Computed values

Task: estimate the HSE06 with spin–orbit coupling result for the Al0.6875In0.3125Sb–Ga0.375In0.625As heterointerface (substrate: GaSb(001)).
Answer: ΔE_c (second layer relative to the first layer) -1.358 eV, ΔE_v (first layer relative to the second layer) 0.306 eV, calculated band gap E_g of the first layer 1.220 eV and calculated band gap E_g of the second layer 0.168 eV

Q: What does HSE06 with spin–orbit coupling give for the Ge0.5625Si0.4375–Si0.90625Ge0.0625Sn0.03125 heterointerface (substrate: Si0.25Ge0.75(001))?
A: The ΔE_c (second layer relative to the first layer) is -0.379 eV, the ΔE_v (first layer relative to the second layer) is 0.206 eV, the calculated band gap E_g of the first layer is 0.855 eV and the calculated band gap E_g of the second layer is 0.682 eV.

Task: estimate the a dielectric-dependent hybrid with spin–orbit coupling result for the β-Al0.5In0.25Ga1.25O3–β-Al0.25In0.25Ga1.5O3 heterointerface (substrate: β-Ga2O3(001)).
Answer: ΔE_c (second layer relative to the first layer) -0.180 eV, calculated band gap E_g of the first layer 5.159 eV and calculated band gap E_g of the second layer 5.036 eV

Task: estimate the HSE06 with spin–orbit coupling result for Zn0.4375Mg0.5625Se0.4375Te0.5625/ZnTe on ZnTe(001).
Answer: ΔE_c (second layer relative to the first layer) 0.298 eV, ΔE_v (first layer relative to the second layer) -0.693 eV, calculated band gap E_g of the first layer 2.384 eV and calculated band gap E_g of the second layer 1.989 eV

Task: estimate the HSE06 with spin–orbit coupling result for the GaP0.125As0.875–Al0.4375In0.5625P heterointerface (substrate: GaAs(001)).
Answer: ΔE_c (second layer relative to the first layer) 0.152 eV, ΔE_v (first layer relative to the second layer) 0.650 eV, calculated band gap E_g of the first layer 1.401 eV and calculated band gap E_g of the second layer 2.203 eV

Task: estimate the HSE06 with spin–orbit coupling result for CdSe0.125Te0.875/MgTe on CdTe(001).
Answer: ΔE_c (second layer relative to the first layer) 1.165 eV, ΔE_v (first layer relative to the second layer) 0.628 eV, calculated band gap E_g of the first layer 1.141 eV and calculated band gap E_g of the second layer 2.935 eV

Task: estimate the HSE06 with spin–orbit coupling result for the Mg0.9375Zn0.0625Se–Zn0.0625Cd0.9375S0.5625Se0.4375 heterointerface (substrate: InP(001)).
Answer: ΔE_c (second layer relative to the first layer) -1.139 eV, ΔE_v (first layer relative to the second layer) -0.507 eV, calculated band gap E_g of the first layer 3.398 eV and calculated band gap E_g of the second layer 1.753 eV

Q: What does HSE06 with spin–orbit coupling give for the In0.5Al0.375Ga0.125As0.4375Sb0.5625–InAs heterointerface (substrate: GaSb(001))?
A: The ΔE_c (second layer relative to the first layer) is -0.768 eV, the ΔE_v (first layer relative to the second layer) is 0.222 eV, the calculated band gap E_g of the first layer is 0.808 eV and the calculated band gap E_g of the second layer is 0.263 eV.

Task: estimate the HSE06 with spin–orbit coupling result for the InSb0.125As0.875–Ga0.375Al0.625Sb heterointerface (substrate: GaSb(001)).
Answer: ΔE_c (second layer relative to the first layer) 1.373 eV, ΔE_v (first layer relative to the second layer) -0.207 eV, calculated band gap E_g of the first layer 0.135 eV and calculated band gap E_g of the second layer 1.302 eV

Task: estimate the a dielectric-dependent hybrid with spin–orbit coupling result for the β-AlGa0.75In0.25O3–β-Ga2O3 heterointerface (substrate: β-Ga2O3(010)).
Answer: ΔE_c (second layer relative to the first layer) -0.623 eV, calculated band gap E_g of the first layer 5.733 eV and calculated band gap E_g of the second layer 5.041 eV

Task: estimate the a dielectric-dependent hybrid with spin–orbit coupling result for AgNb0.75Sb0.25O3/Ba0.5Sr0.5TiO3 on Ba0.5Sr0.5TiO3(001) (remark: this method failed a lab check: barrier for electrons).
Answer: ΔE_c (second layer relative to the first layer) 0.470 eV

Task: estimate the a dielectric-dependent hybrid with spin–orbit coupling result for the LaLu0.75Al0.25O3–PbSnO3 heterointerface (substrate: PbSnO3(001)) (remark: this method failed a lab check: barrier for electrons).
Answer: ΔE_c (second layer relative to the first layer) -3.314 eV

Task: estimate the HSE06 with spin–orbit coupling result for InAs/In0.4375Al0.5625As on InP(001).
Answer: ΔE_c (second layer relative to the first layer) 0.780 eV, ΔE_v (first layer relative to the second layer) 0.429 eV, calculated band gap E_g of the first layer 0.319 eV and calculated band gap E_g of the second layer 1.528 eV

Q: What does HSE06 with spin–orbit coupling give for the Ga0.75In0.25As–Al0.125In0.875As heterointerface (substrate: InP(001))?
A: The ΔE_c (second layer relative to the first layer) is -0.058 eV, the ΔE_v (first layer relative to the second layer) is 0.049 eV, the calculated band gap E_g of the first layer is 0.609 eV and the calculated band gap E_g of the second layer is 0.600 eV.

Q: What does a dielectric-dependent hybrid with spin–orbit coupling give for the AgTaO3–LaSc0.25Al0.75O3 heterointerface (substrate: SrTiO3(001)) (remark: this method failed a lab check: barrier for electrons)?
A: The ΔE_c (second layer relative to the first layer) is 2.245 eV.

Q: What does HSE06 with spin–orbit coupling give for the ZnSe0.0625S0.9375–Mg0.5Zn0.5S heterointerface (substrate: Mg0.5Zn0.5S(110))?
A: The ΔE_c (second layer relative to the first layer) is 0.300 eV, the ΔE_v (first layer relative to the second layer) is 0.582 eV, the calculated band gap E_g of the first layer is 2.999 eV and the calculated band gap E_g of the second layer is 3.880 eV.